DFT results

With r2SCAN on r2SCAN+rVV10 geometries, we obtain for a C atom (in CO; bonded to O, and to Ru of the surface) of the adsorbed product of the step Ni(CO)4 → Ni(CO)3* + CO* on bare Ru(0001) surface (adsorbed at a surface density of 0.99 × 10¹⁴ per cm²) (remark: the product may have lower forms) a Bader charge of C (ground state) of 0.90 e, a Bader charge of C (with the core hole, counting its charge) of 0.22 e and an adsorbate's gain of Bader electrons with the core hole (which overstates the charge transfer) of 1.09.

Calculations on a C atom (bonded to 3 H and Ga; C-Ga 1.95 Å) of intact adsorbed GaMe3 on pristine am-InGaZnO₄ surface (adsorbed at a surface density of 0.86 × 10¹⁴ per cm²) with r2SCAN on r2SCAN+rVV10 geometries (remark: one small patch, and a learned potential made the glass; at best metastable, as a reacted form is lower) yield a Bader charge of C (ground state) of -0.38 e, a Bader charge of C (with the core hole, counting its charge) of -1.20 e and an adsorbate's gain of Bader electrons with the core hole (which overstates the charge transfer) of 0.17.

Calculations on a C atom (bonded to 2 H and 2 C; one of 2 alike) of intact adsorbed BuNH2 on half-monolayer (2×1) phase of O in triply coordinated sites on Mo(110) (adsorbed at a surface density of 0.89 × 10¹⁴ per cm²) with r2SCAN on r2SCAN+rVV10 geometries yield a Bader charge of C (ground state) of 0.05 e and a range of the initial-state C 1s shifts over the like atoms (highest less lowest) of 0.25 eV.

Calculations on an extra C atom in amorphous Ta36Si14N50 (in one cell, at the highest saddle of the easiest endless path, with nearby atoms N 1.37, Ta 2.05, Ta 2.15, Ta 2.43 Å away) with r2SCAN (remark: a learned potential made the glass) yield a Bader charge of C of -0.78 e, a rough partial volume of C of 16.1 Å³ and a largest displacement of a host atom (one of Ta) of 0.42 Å.

Calculations on a C atom (bonded to 3 H and C; one of 3 alike) of gaseous triethoxoaluminium (Al(OEt)3) (isolated, in vacuum) with r2SCAN on r2SCAN+rVV10 geometries yield a Bader charge of C (ground state) of 0.01 e and a Bader charge of C (with the core hole, counting its charge) of -1.10 e.

Calculations on a C atom (bonded to H and 2 O) of intact adsorbed HCOOH on surface of dried amorphous SiO₂, with exposed Si atoms under strain and 1.4 free OH per square nanometre (adsorbed at a surface density of 0.69 × 10¹⁴ per cm²) with r2SCAN on r2SCAN+rVV10 geometries (remark: one small patch, and a learned potential made the glass; the surface is metastable, as it has a lower form; at best metastable, as a reacted form is lower) yield a Bader charge of C (ground state) of 1.60 e.

With r2SCAN on r2SCAN+rVV10 geometries, we obtain for a C atom (bonded to H, 2 C and Zr) of intact adsorbed ZrCp(NMe2)3 on bare, unpassivated (0001) surface of the α polymorph of Al₂O₃ (adsorbed at a surface density of 0.73 × 10¹⁴ per cm²) (remark: partly dissociated, with a bond stretched by over 18%; at best metastable, as a reacted form is lower) a Bader charge of C (ground state) of -0.34 e, a Bader charge of C (with the core hole, counting its charge) of -1.31 e and an adsorbate's gain of Bader electrons with the core hole (which overstates the charge transfer) of 0.15.

Calculations on one carbon atom introduced into the amorphous TiSi structure (in one cell, at the highest saddle of the easiest endless path, with nearby atoms Si 1.89, Ti 1.99, Ti 2.00, Ti 2.08 Å away) with r2SCAN (remark: a learned potential made the glass) yield a Bader charge of C of -1.94 e, a rough partial volume of C of 9.1 Å³ and a largest displacement of a host atom (one of Ti) of 0.31 Å.

With r2SCAN on r2SCAN+rVV10 geometries, we obtain for a C atom (in CO; bonded to O, and to Ir of the surface; one of 2 alike) of reacted CoCp(CO)2 (split into C5H5Co (on Ir) and 2 × CO (on Ir)) on bare Ir(111) (coverage 0.98 per nm²) (remark: other products may be lower) a Bader charge of C (ground state) of 0.98 e, a Bader charge of C (with the core hole, counting its charge) of 0.28 e and an adsorbate's gain of Bader electrons with the core hole (which overstates the charge transfer) of 1.13.

Calculations on a C atom (bonded to 3 H and C) of intact adsorbed EtSH on bare RuAl(110) (coverage 1.00 per nm²) with r2SCAN on r2SCAN+rVV10 geometries (remark: at best metastable, as a reacted form is lower) yield a Bader charge of C (ground state) of 0.06 e.

With r2SCAN on r2SCAN+rVV10 geometries, we obtain for a C atom (in C5H9O2; bonded to 3 H and C; one of 2 alike) of reacted acetylacetone (enol) (turned into C5H9O2 (with H from the slab, on Si)) on Si(110), with one H on each top Si atom (coverage 0.80 per nm²) (remark: other products may be lower) a Bader charge of C (ground state) of -0.04 e, a Bader charge of C (with the core hole, counting its charge) of -1.10 e, an adsorbate's gain of Bader electrons with the core hole (which overstates the charge transfer) of 0.12 and a range of the initial-state C 1s shifts over the like atoms (highest less lowest) of 0.15 eV.

Calculations on a C atom (in C2H5Zn; bonded to 3 H and C) of reacted ZnEt2 (split into C2H5Zn (on N and Si) and C2H5 (on Si)) on bare β-Si₃N₄ (0001) surface (adsorbed at a surface density of 0.67 × 10¹⁴ per cm²) with r2SCAN on r2SCAN+rVV10 geometries (remark: the surface is metastable, as it has a lower form; other products may be lower) yield a Bader charge of C (ground state) of 0.01 e, a Bader charge of C (with the core hole, counting its charge) of -1.09 e and an adsorbate's gain of Bader electrons with the core hole (which overstates the charge transfer) of 0.22.

Calculations on a C atom (bonded to 2 O and C) of intact adsorbed acetic acid on am-HfO₂ with a surface OH concentration of 6.7 per nm² (adsorbed at a surface density of 0.84 × 10¹⁴ per cm²) with r2SCAN on r2SCAN+rVV10 geometries (remark: one small patch, and a learned potential made the glass; less sure, as electrons probably drifted into a level that the hole pulls down) yield a Bader charge of C (with the core hole, counting its charge) of 0.43 e and an adsorbate's gain of Bader electrons with the core hole (which overstates the charge transfer) of 0.37.

With r2SCAN on r2SCAN+rVV10 geometries, we obtain for a C atom (bonded to 3 H and C) of gaseous ethyldimethylamine (NEtMe2) (isolated, in vacuum) a Bader charge of C (ground state) of 0.03 e and a Bader charge of C (with the core hole, counting its charge) of -1.13 e.

Calculations on a C atom (bonded to N and 3 C) of gaseous (tert-butylimido)tris(diethylamido)tantalum (Ta(NtBu)(NEt2)3) (isolated, in vacuum) with r2SCAN on r2SCAN+rVV10 geometries yield a Bader charge of C (ground state) of 0.52 e and a Bader charge of C (with the core hole, counting its charge) of -0.64 e.

Calculations on a C atom (bonded to 5 Ti at 2.06 to 2.10 Å and 1 Al at 2.07 Å; bonded to the added Al; 1.9 Å into the electrode from the electrode's outer plane) at Al on Ti's site (in the electrode's outer plane) in a stack of Ti₃AlC(001)/a-HfO₂/Ti₃AlC(001) stack with r2SCAN (remark: one small model of the interface; the stack's own moments are left out) yield a Bader charge of C (ground state) of -2.56 e.